First-principles data

TASK gives an yttrium dopant on a calcium site in tetragonal CaB₂C₂ (space group I4/mcm) (1 of 8 replaced) a calculated widest gap near the Fermi level of 0.889 eV and a calculated gap between filled and empty levels of 0.000 eV.
HSE06 hybrid DFT gives a potassium dopant on a rubidium site in vacancy-ordered double perovskite rubidium chloroplatinate (space group Fm3̄m) (1 of 8 replaced) a calculated widest gap near the Fermi level of 3.256 eV and a calculated gap between filled and empty levels of 3.256 eV.
DD-r2SCANH predicts that Ag substituting for Au in KAuC2 (space group P4/mmm) (1 in 8) has a calculated widest gap near the Fermi level of 3.616 eV and a calculated gap between filled and empty levels of 3.616 eV.
DD-r2SCANH gives a selenium dopant on a bromine site in cubic ordered FrCl₀.₂₅Br₀.₇₅ (space group Pm3̄m) (1 of 12 replaced) (remark: doubtful) a calculated widest gap near the Fermi level of 3.829 eV.
r2SCAN+D3(BJ) gives rhombohedral CsCdN₃O₆ (space group R3) a calculated widest gap near the Fermi level of 2.786 eV and a calculated gap between filled and empty levels of 2.786 eV.
SG4 predicts that Be substituting for Ga (site 2 of 3) in InGa2As3 (space group P-4m2) (1 in 8) has a calculated widest gap near the Fermi level of 0.230 eV and a calculated gap between filled and empty levels of 0.000 eV.
GW (G₀W₀@r2SCAN) gives a lead dopant on a lithium site in cubic trilithium niobate (space group I4̄3m) (1 of 12 replaced) a calculated widest gap near the Fermi level of 3.143 eV and a calculated gap between filled and empty levels of 1.168 eV.
HSE06 hybrid DFT predicts that ZnO (space group F-43m) has a calculated widest gap near the Fermi level of 2.368 eV and a calculated gap between filled and empty levels of 2.368 eV. Experimentally, it has a band gap of 3.27 eV (zinc blende).
HSE06 hybrid DFT predicts that orthorhombic SrHN (space group Cmcm) has a calculated widest gap near the Fermi level of 2.383 eV and a calculated gap between filled and empty levels of 2.383 eV.
HSE06+SOC gives a cadmium dopant on a copper site (site 2 of 2) in monoclinic KCu₂NbSe₄ (space group Pm) (1 of 8 replaced) a calculated widest gap near the Fermi level of 1.314 eV, a net spin moment of the cell of 0.992 μB, a largest spin moment on one atom of 0.661 μB and a largest orbital moment on one atom, in size of 0.023 μB.
r2SCAN+SOC predicts that Cu2HgSiS4 (space group Pmn21) has a calculated widest gap near the Fermi level of 0.765 eV and a calculated gap between filled and empty levels of 0.765 eV.
r2SCAN meta-GGA predicts that a neutral nickel vacancy defect in rhombohedral MgNiO₃ (space group R3̄) (cell size N_atoms = 40) (remark: doubtful: the cell's symmetry or starting geometry may have kept it from a lower structure) has a calculated widest gap near the Fermi level of 0.527 eV and a calculated gap between filled and empty levels of 0.000 eV.
AM05 gives a bromine dopant on a sulfur site in tolovkite (IrSbS) (1 of 8 replaced) (remark: doubtful) a calculated widest gap near the Fermi level of 0.994 eV.
r2SCAN+D3(BJ) predicts that a neutral interstitial hydrogen atom in orthorhombic La₂HfO₅ (space group Cmcm) (cell size N_atoms = 48) has a calculated widest gap near the Fermi level of 3.364 eV and a calculated gap between filled and empty levels of 0.286 eV.
HSE06 hybrid DFT predicts that a neutral zinc vacancy defect in orthorhombic ordered Mg₀.₇₅Zn₀.₂₅O (space group Imm2) (cell size N_atoms = 32) has a calculated widest gap near the Fermi level of 3.324 eV, a calculated gap between filled and empty levels of 0.279 eV, a net spin moment of the cell of 2 μB and a largest spin moment on one atom of 0.404 μB.
HSE06 hybrid DFT gives a neutral silver-on-copper antisite defect in tetragonal AgCu₂BiF₈ (space group I422) (cell size N_atoms = 24) (remark: doubtful) a calculated widest gap near the Fermi level of 1.620 eV.